Calculations on Mo₆SnPb (Pm-3) (+1.5% isotropic strain within the (001) plane) with r²SCAN yield an average DOS within approximately ±0.2 eV of the Fermi level of 0.567 states/eV per atom, an elastic strain energy of 9.412 meV per atom and a mean in-plane stress (negative in compression) of 6.034 GPa.